DFT results

1. ordered Ba0.5Sr0.5F2 (R-3m): revTPSS (remark: doubtful: it includes the strain energy of another functional's geometry) enthalpy of formation -3.87 eV/atom
2. ordered SrNiSi0.5Ge0.5 (Pmm2): r²SCAN density of states within about 0.4 eV of the Fermi energy 0.776 states/eV per atom
3. YLaO3 (P3m1), neutral Y vacancy defect (Vac_Y), 30-atom cell: PBEsol average outward movement of the atoms coordinating the defect site 0.222 Å, largest host-atom relaxation distance 0.419 Å
4. AlB3N3P (Cm), (010) surface plane, 7.0 Å film: PBEsol electron affinity χ 4.21 eV